Simulation summary

ωB97M-V/SMD//B3LYP-D4 with no outer waters run on formation of [Al(C₂H₃O₂)₂(H₂O)₄]⁺ from [Al(C₂H₃O₂)(H₂O)₅]²⁺ and C₂H₃O₂⁻ with release of H₂O in aqueous solution, ligand, in any protonation state: acetate (remark: this method missed its lab check; the method's mean absolute error on like measurements is 8.1 log units) finished: log K for binding at 25 °C = 10.6, standard Gibbs free energy of reaction at 25 °C = -60.5 kJ mol⁻¹
ωB97M-V/SMD//B3LYP-D4 with no outer waters run on aqueous complexation of [Sc(H₂O)₇]³⁺ with the dianion C₂O₄²⁻ yielding [Sc(C₂O₄)(H₂O)₅]⁺ plus 2 H₂O, ligand, in any protonation state: oxalate (remark: this method missed its lab check; the method's mean absolute error on like measurements is 8.1 log units) finished: log K for binding at 25 °C = 21.8, standard Gibbs free energy of reaction at 25 °C = -124.5 kJ mol⁻¹
PBE0-D3(BJ)/SMD//B3LYP-D4 with no outer waters run on C₂H₃N₄⁻ binding to [Fe(H₂O)₆]³⁺ in water (giving [Fe(C₂H₄N₄)(OH)(H₂O)₄]²⁺ + H₂O), ligand, in any protonation state: 3-amino-1,2,4-triazole (remark: the same calculation in ωB97M-V/SMD missed its lab check; the method's mean absolute error on like measurements is 8.8 log units) finished: log K for binding at 25 °C = 29.6
LC-ωPBE-D3(BJ)/SMD//B3LYP-D4 with no outer waters run on Ni(NO₃)(H₂O)₅+ + NO₃- = Ni(NO₃)₂(H₂O)₄ + H₂O (aqueous), ligand, in any protonation state: nitrate (remark: the same calculation in ωB97M-V/SMD missed its lab check; the method's mean absolute error on like measurements is 8.8 log units) finished: log K for binding at 25 °C = -0.3
ωB97M-V/SMD//B3LYP-D4 with 12 explicit outer waters run on the aqueous equilibrium [Ni(H2O)6]²⁺ + NH3 ⇌ [Ni(NH3)(H2O)5]²⁺ + H2O (remark: this method missed its lab check; the method's mean absolute error on like measurements is 1.8 log units) finished: log K for binding at 25 °C = 5.3, standard Gibbs free energy of reaction at 25 °C = -30.3 kJ mol⁻¹
r2SCAN-D4/SMD//B3LYP-D4 with 12 explicit outer waters run on formation of [In(C₃H₅O₃)(H₂O)₄]²⁺ and 2 H₂O from [In(H₂O)₆]³⁺ and C₃H₅O₃⁻ in aqueous solution, ligand, in any protonation state: L-lactate (remark: the same calculation in ωB97M-V/SMD missed its lab check; the method's mean absolute error on like measurements is 1.9 log units) finished: log K for binding at 25 °C = 4.8
LC-ωPBE-D3(BJ)/SMD//B3LYP-D4 with no outer waters run on aqueous equilibrium [TaF6]⁻ + F⁻ ⇌ [TaF7]²⁻ (remark: the same calculation in ωB97M-V/SMD missed its lab check; the method's mean absolute error on like measurements is 8.8 log units) finished: log K for binding at 25 °C = 6.4
ωB97M-V/C-PCM//B3LYP-D4 with no outer waters run on aqueous complexation of the [Zn(HO₂)(H₂O)₅]⁺ cation by the HO₂⁻ anion to produce [Zn(HO₂)₂(H₂O)₃] + 2 H₂O, ligand, in any protonation state: peroxide (remark: the same calculation in ωB97M-V/SMD missed its lab check) finished: log K for binding at 25 °C = 14.6
PBE0-D3(BJ)/SMD//B3LYP-D4 with no outer waters run on the aqueous equilibrium [Co(H2O)6]²⁺ + C2H3O3⁻ ⇌ [Co(C2H3O3)(H2O)4]⁺ + 2 H2O, ligand, in any protonation state: glycolate (remark: the same calculation in ωB97M-V/SMD missed its lab check; the method's mean absolute error on like measurements is 8.8 log units) finished: log K for binding at 25 °C = 5.9
LC-ωPBE-D3(BJ)/SMD//B3LYP-D4 with no outer waters run on Co(H₂O₂)(O₂)(H₂O)₄+ + HO₂- = Co(HO₂)(H₂O₂)(O₂)(H₂O)₃ + H₂O (aqueous), ligand, in any protonation state: peroxide (remark: the same calculation in ωB97M-V/SMD missed its lab check; the method's mean absolute error on like measurements is 8.8 log units; a ligand is largely a radical, so the oxidation state is only formal) finished: log K for binding at 25 °C = 10.5
PBE0-D3(BJ)/SMD//B3LYP-D4 with 12 explicit outer waters run on inner-sphere complex formation in water ([TiF(H₂O)₅]³⁺ + F⁻ ⇌ [TiF₂(H₂O)₄]²⁺ + H₂O) (remark: the same calculation in ωB97M-V/SMD missed its lab check; the method's mean absolute error on like measurements is 2.2 log units) finished: log K for binding at 25 °C = 10.1
r2SCAN-D4/SMD//B3LYP-D4 with 12 explicit outer waters run on [Pt(H₂O)₄]^2+ + C₂H₃N₃ <=> [Pt(C₂H₃N₃)(H₂O)₃]^2+ + H₂O (aqueous), ligand, in any protonation state: 1,2,4-triazole (remark: the same calculation in ωB97M-V/SMD missed its lab check; the method's mean absolute error on like measurements is 1.9 log units) finished: log K for binding at 25 °C = 11.6